{"compound": "amorphous Si3N4 with 4.3 NH2 and 4.3 NH per nm²", "system": "inhibitor layer of iodoethane (bound by EtI + H* → C2H5* + HI), 1.16 nm² cell, 0.9 molecules per nm²", "method": "r2SCAN+rVV10", "remark": "one patch of a glass that a learned potential made; the slab has a lower form; this layer may not form", "⟨d(C–N)⟩ for bonds to the surface [Å]": 1.46, "mean Bader charge summed over the atoms of a molecule's largest adsorbed fragment [e]": 0.36, "change in surface dipole moment per simulation cell from the uninhibited surface (positive when its positive end faces outward) [e Å]": -0.03}